Calculated properties

* YPdBC (P4/nmm), (100) surface, 11.1 Å film: r2SCAN D(E) averaged from about 0.2 eV below to about 0.2 eV above EF 0.212 states/eV per atom
* L21 AlCo2Ta, niobium replacing aluminum, 1 in every 8 substituted: LDA D(E) averaged from about 0.4 eV below to about 0.4 eV above EF 0.935 states/eV per atom, degree of spin polarisation around EF -5.01 %, total spin magnetic moment of the cell 12.39 Bohr magnetons, maximum local spin moment 0.830 Bohr magnetons
* RuSrSb2 (P4/nmm), (100) surface, slab thickness = 8.7 Å: PBEsol E_vac − EF 3.84 eV
* VTiNb2O8 (Cmmm), (010) surface, slab thickness = 10.0 Å: r²SCAN+D3(BJ)-ATM D(E) averaged from about 0.2 eV below to about 0.2 eV above EF 0.122 states/eV per atom, degree of spin polarisation around EF 98.28 %, maximum local spin moment 1.827 Bohr magnetons